1. polar HfO2 with a vacant four-coordinated site next to tin and scandium at a relative chemical potential Δμ(O) of −3 eV: HSE06 adiabatic detrapping energy of the first captured electron 2.75 eV, optical trap depth of the first electron 4.25 eV, effective U -0.392 eV